First-principles data

When Lu on Hf's site next to interstitial Cu in monoclinic HfO2 (space group P21/c) (in its lowest form at each charge) is calculated with hybrid DFT (HSE06) (remark: the supercell may bias an open shell's anisotropy; not checked against measurements), the change in charged-state formation energy at E$_F$ = VBM, q = +1, hydrostatic ΔV/V = -1.5% is 216 meV, the change in charged-state formation energy at E$_F$ = VBM, q = +1, hydrostatic ΔV/V = +1.5% is -226 meV, the change in defect formation energy at -2% biaxial strain in the (001) plane for charge state +1, with the Fermi level at the VBM is 432 meV, the change in defect formation energy at +2% biaxial strain in the (001) plane for charge state +1, with the Fermi level at the VBM is -429 meV, the strain-induced shift in formation energy for charge state q = +1 with E$_F$ at the valence band maximum, uniaxial stress along [100], ε = -1% is 97 meV and the strain-induced shift in formation energy for charge state q = +1 with E$_F$ at the valence band maximum, uniaxial stress along [100], ε = +1% is -101 meV.
We ran RPBE + harmonic transition-state theory on rescaled r²SCAN geometries and vibrations on an excess bromine atom in a-Ta$_{36}$Si$_{14}$N$_{50}$ (ensemble average over cells, tunneling effects ignored) (remark: not checked against measurements; a most stable site has a host atom moved to another place, and a lower one may have been missed; one hop may have a higher saddle; an unconverged hop may be higher; mostly host atoms move at a saddle, so the prefactor is poor; leaves out a cell with no converged saddle; for H in metallic glasses such barriers are mostly above the measured ones; a learned potential made the glass; may be off by several orders of magnitude) and found that its log10 of the diffusion coefficient in m²/s at 25 °C is -78.7, its log10 of the diffusion coefficient in m²/s at 100 °C is -64.4 and its log10 of the diffusion coefficient in m²/s at 400 °C is -39.0.
When the reaction Al(Cp)* → Al* + (Cp)* on Al-terminated D023-ZrAl3(110) is calculated with harmonic transition-state theory on rev-vdW-DF2 (remark: this method missed its lab check on barriers), the log10 k$_{fwd}$ (s⁻¹) at 200 °C is 6.4, the log10 k$_{fwd}$ (s⁻¹) at 300 °C is 7.5, the log10 k$_{fwd}$ (s⁻¹) at 400 °C is 8.3, the log10 of the reverse rate constant in s⁻¹ at 300 °C, per site at unit coverages is 7.0 and the log10 of the reaction probability per gas-surface collision at 300 °C is 0.0.
When the elementary step Ir(acac)(CO)* → Ir(acac)* + CO* on an Ir(100) slab (acac: acetylacetonate) is calculated with RPBE//rev-vdW-DF2 (remark: this method puts whole depositions too far uphill), the reaction energy E$_{rxn}$, non-interacting separate adsorbates is -0.15 eV.